Computed values

compound  space group  method  bulk modulus B_0 [GPa]
SrAg2S2  P-3m1  PET-MAD-S 1.6 (machine-learned potential)  56